Computed values

When ScNiGa (P-62m) (+1.5% uniaxial strain along [1-100]) is calculated with PET-OMat-S (machine-learned potential) (remark: doubtful: it relaxed to a cell whose proportions differ from the given one's by over 8%), the cell volume per atom is 15.7 Å^3/atom.